Calculated properties

Within r²SCAN+SOC, EuTi2Ir2 (I4/mmm, #139) is found to have a net moment of 1.46 μB/atom.
Within r2SCAN meta-GGA, Fe3PtB2 (Fmm2, #42) (using the Fe3NiB2 cell parameters) is found to have a net moment of 1.18 μB/atom.
SrMoF6 (R-3, #148) was studied in HSE06 hybrid DFT, where its net moment equals 0.25 μB/atom.
Within LDA (VWN), Ti3RuAg4 (P4/mmm) is found to have a net moment of 0.07 μB/atom.
Within PBE0, BaFeSeO6 (P312, #149) is found to have a net moment of 0.22 μB/atom.
L12 PtNi3 (-1% isotropic strain within the (110) plane) was studied in WC, where its net moment equals 0.57 μB/atom. When unstrained PtNi3 (Cu3Au type (L1_2), ordered, Pm-3m) is measured, the saturation moment per atom is 0.38 μB (annealed, ordered; extrapolated to 0 K).
ScMn3Pb2 (P-3m1, #164) was studied in TM (remark: not the ground state), where its net moment equals 1.08 μB/atom.
VF2Cl2 (P2/c, #13) (at 1.5 gigapascals) was studied in r²SCAN+D3(BJ), where its net moment equals 0.20 μB/atom.
BFO (R-3c, #167) was studied in vdW-DF-cx, where its net moment equals 0.62 μB/atom. When BiFeO3 (perovskite) is measured, the saturation moment per atom is 0.01 μB (in a saturating field, 5 K, weak ferromagnetism of canted antiferromagnet, epitaxial film, SQUID magnetometry).
Within r2SCAN meta-GGA, LuOsH6 (R-3m, #166) is found to have a net moment of 0.11 μB/atom.
Ru2Cu (P-6m2, #187) (using the Ru2Rh cell parameters) was studied in rSCAN, where its net moment equals 0.17 μB/atom.
Within HSE06 hybrid DFT, GdGeO (C2/m, #12) is found to have a net moment of 0.00 μB/atom.